At the r²SCAN level, PbBe3TeSSe2 (No. 8) shows a formation enthalpy of -0.56 eV atom⁻¹.
At the r²SCAN level, Ca3VO4 (Cmmm) (remark: not the ground state) shows a formation enthalpy of -2.92 eV atom⁻¹.
At the DFT-LDA level, Be2TeO (No. 8) shows an isotropic aggregate V_S of 2.513 km s⁻¹ and a Debye temperature from elastic constants of 332.4 K.
According to r2SCAN0, MgCdTe2 (No. 160) has a theoretical band gap of 3.12 eV.
According to MACE-MPA-0+D3(BJ) (machine-learned potential), Hf2Sn3S10 (No. 164) has a VRH shear modulus G of 26.45 GPa, a Young's modulus (Voigt–Reuss–Hill average) of 65.93 GPa, a stiffness matrix element C11 of 145.4 GPa, a stiffness matrix element C12 of 42.34 GPa, a stiffness matrix element C13 of 12.00 GPa and a stiffness matrix element C33 of 43.46 GPa.
According to HSE06+D3(BJ), Zr4S5Se3 (No. 6) has a m_e* of 0.61 m_0.
According to HSE, FrBrCl (No. 12) (at 3 GPa) has a theoretical band gap of 3.19 eV.
According to HSE, LaRu2SiAs (No. 107) (+0.5% biaxial strain in the (001) plane) has a cell volume per atom of 18.0 Å^3/atom.
According to GGA-PBEsol, In4SbPBi2 (I-4) (+3% biaxial strain in the (001) plane) has an energy difference ΔE with respect to the unstrained lattice of 9.684 meV per atom and a direction-averaged in-plane stress σ_ip (positive for tension) of 1.481 GPa.
According to PET-OMAD-S (machine-learned potential), Ge3Sn3S2Se4 (No. 164) (remark: without LO-TO splitting) has a highest optical phonon frequency at Γ of 223 cm^-1.
At the r²SCAN level, CaZrO3 (calcium zirconium trioxide) (No. 167) (on the lattice of SrZrO3) shows a theoretical minimum direct band gap of 4.212 eV.
At the M08-SO level, RaSrBr4 (No. 166) (+2% biaxial strain in the (0001) plane) shows a theoretical minimum direct band gap of 6.620 eV.
At the r2SCAN+SOC level, ZrTa2C2 (No. 71) shows a formation enthalpy of -0.82 eV atom⁻¹.
According to r²SCAN, InGaAsSb (I212121) has a theoretical band gap of 0.00 eV.
According to GGA-PBEsol, ZnLaSn (No. 139) has a bulk modulus of 62 GPa.
According to r²SCAN, ScGa2Al2N5 (No. 160) (+1% biaxial strain in the (0001) plane) has a cell volume per atom of 11.8 Å^3/atom.